DFT-r2SCAN gives a Cr2In(110) slab (I4/mmm) (4.3 Å thick layer) an avg. NN distance rNN of 2.271 Å, a z_max − z_min of the slab's atomic positions of 2.802 Å and a shortest nearest-neighbor distance of 1.969 Å.
DFT-PBEsol predicts that a Ga3PAs2(10-10) slab (P63mc) (10.2 Å thick layer) has a surface energy σ of 0.63 J/m^2.
DFT-PBE gives a fluorite-type LuH2(110) slab (14.2 Å thick layer) a N(E) within ~0.2 eV of EF of 0.223 states/eV per atom.
DFT-r2SCAN predicts that a neutral C vacancy in ZrNbCN (R3m) (28-atom cell, from the pure elements) has a formation energy E_f of 1.81 eV.
DFT-PBEsol gives Rb2N2O3SeS2 (Pm) an atomic volume of 22.7 A^3/atom.
DFT-PBEsol predicts that Pt2IrNiSi4 (Pm) has an a of 5.380 Å, a cell length b of 3.513 Å, a cell parameter along the c axis of 5.896 Å, a D_calc of 11.23 g/cc, an avg. NN distance rNN of 2.367 Å and a mean separation ⟨d⟩ between iridium and its 10 closest neighbors of 2.594 Å.
DFT-PBEsol predicts that Cu substituting for Cd in CdZrSb2 (P3m1) (11.1% Cu) has a computed E_gap (HOMO-LUMO) of 0.000 eV.
DFT-PBE gives cadmium incorporated on the indium sublattice (CdIn) in ordered In0.5Ga0.5AlO3 (Cm) (with 25% cadmium) an a of 12.51 Å, a cell length b of 3.095 Å, a cell parameter along the c axis of 5.931 Å, an average distance from the dopant site to its 6 nearest neighbors of 2.246 Å and a relative change in mean atomic volume of 0.185 %.